Simulation summary

1. carbon substituting for hafnium near the interface of amorphous HfO2 on amorphous SiO2, distance to interface 2 = 0.1 Å, in a-SiO2, O coordination number 7: HISS (remark: one site in one model; includes a wider rearrangement of the stack; involves a charge at which the stack's own anions bond to each other; not converged with the cell's size; its depth differs with its charge; the same calculation in HSE06 missed its lab check) transition level above valence band of amorphous HfO2 (+2/0) 1.64 eV